Simulation summary

We ran PBEsol+U on Sc4Y (I4/mmm, #139) and found that its DOS within ~0.2 eV of E_F is 1.797 states/eV per atom.
When GaLaOS2 (Pbcm, #57) is calculated with GGA-PBEsol, the mean atomic volume is 18.0 A^3/atom.